[DFT (PBE)] Cr1 Mo1 N2 in No. 51 (remark: doubtful: the cells may differ in a second way, such as a distortion that only some of them made, so their differences needn't come from the stated change): electronic density of states near the Fermi level (within about 0.4 eV) = 0.609 states/eV per atom